PET-OMat-S (machine-learned potential) gives hexagonal Co$_6$Ge$_2$Si (P$\bar{6}$) a lowest zone-center optical phonon frequency (negative if imaginary) of 86.01 cm⁻¹.